{"compound": "bare TiSi₂ (001) substrate (C54 phase)", "system": "Cl atom (bonded to Ti of the surface; one of 2 alike) of reacted SnCl4 (split into Cl2Sn (on Si and Ti) and 2 × Cl (on Ti)), surface coverage 0.64 nm⁻²", "method": "RPBE ΔSCF on r2SCAN+rVV10 geometries", "remark": "its lab check passed, but had no case like this; the thin slab distorts; the surface is metastable, as it has a lower form; other products may be lower", "BE(Cl 2p3/2) relative to the Fermi edge with single-line experimental calibration [eV]": 198.00}
{"compound": "the reaction (CH3)2NNH2* → N(CH3)2* + NH2* on Ru(0001) precovered with 1.3 dmpd per nm²", "system": "1.59 nm² cell, dmpd: 2,4-dimethylpentadienyl", "method": "r2SCAN+rVV10//rev-vdW-DF2", "remark": "the same calculation in rev-vdW-DF2 missed its lab check on clean surfaces' barriers; the clean surface's cell may differ in width", "ΔETS relative to the clean surface (gas-phase reference for both) [eV]": 0.39}
{"compound": "single added Mg atom in borophosphosilicate glass of composition B:P:Si = 3:2:14", "system": "net charge 0, mean of the cells", "method": "HSE06 on r2SCAN geometries", "remark": "not checked against measurements; the glass is a bond-switching model; a lower path may be missing", "Em for migration 10 Å away from the lowest-energy site [eV]": 2.51}
{"compound": "α-Al₂O₃", "system": "Vac_O–Ge_Al center, spin magnetic moments of 1 and 0 μB in charge states +2 and +1, respectively", "method": "r²SCAN", "remark": "one charge is never the lowest (negative U); such energies were too low in their lab check", "photon energy of vertical emission on electron capture at charge +2, if radiative [eV]": 3.95, "vertical photoionization energy for hole emission from charge state +2 [eV]": 3.20}
{"compound": "HO₂⁻ oxidation of the Si-Si bond in Si(OH)₃-Si(GeH₃)₃, a cluster model of SiGe, in water", "system": "with 3 extra water molecules treated explicitly, 1 mol L⁻¹ etchant, oxidation via a multistep mechanism", "method": "B3LYP-D4/C-PCM", "remark": "this method missed its lab check", "increase in Gibbs energy at 25 °C across the pair of points setting the barrier in ωB97M-V [kJ mol⁻¹]": 44.9}
{"compound": "amorphous phase of In-Ga-Zn-O with 10:1:1 cation stoichiometry", "system": "In atom (with a share of the trapped electrons; neighbours O at 2.15, 2.16, 2.26 and 2.28 Å; nearest metal In at 3.10 Å; 4.09 Å from the defect) at interstitial H (charge -1; as a hydroxyl; nearest metals In at 2.7 Å, In at 2.8 Å, Zn at 2.9 Å, In at 3.2 Å and In at 3.3 Å)", "method": "HSE06 ΔSCF on r2SCAN geometries", "remark": "not checked against measurements; a learned potential made the glass; it may ionize in a larger cell; metals trap two of the electrons, and in HSE06 such forms are almost never as stable as charge +1; without the cell's charged background, about 0.2 eV higher per unit of positive charge", "indium 3d core-level binding energy minus its mean value in the film without defects [eV]": -0.17}
{"compound": "polar o-HfO₂ with 6.25% of the cations replaced by Y and 1.56% of the O sites left vacant as compensation", "system": "(111) layer under equibiaxial strain of -3%, one Hf₃₀Y₂O₆₃ special quasi-random cell, domain-wall-free switching with interchange of spacer and polar sublayers", "method": "HSE06 on r2SCAN+rVV10 geometries", "calculated E_gap (at the transition state) [eV]": 5.20}
{"compound": "gas-phase dissociative electron attachment e⁻ + Mg(iPr)2 → Mg(iPr) + iPr⁻", "method": "PBE0-D3(BJ)//ωB97X-D3(BJ)", "remark": "not checked against measurements", "thermodynamic threshold (T = 0 K) [eV]": 2.25}